Compound	Space group	Case	Functional	Remark	Result
ZnPb3Te4	P-43m	-	MVS	-	calculated minimum vertical band gap 1.427 eV
FeCoPtMn5	Pmm2	on the lattice of FeCoPtNi5	AM05	doubtful	magnetic moment per atom 0.3 μB/atom